First-principles data

When the removal of one surface atom as WO2F2(g) on initially uncovered monoclinic-phase WO3 (001) facet following adsorption of 3.7 HF per square nanometre (1.08 nm² cell) is calculated with rev-vdW-DF2//r2SCAN+rVV10 (remark: not checked against measurements; an upper bound), the removal energy (at the easiest site found, with any ligands taken from the surface) is 3.56 eV.
When the reaction Mo(PF3)5* → Mo(PF3)4* + PF3* on Mo/N-terminated β-Mo2N(001) is calculated with RPBE//rev-vdW-DF2 (remark: this method puts whole depositions too far uphill), the reaction energy (each species adsorbed separately) is -1.31 eV.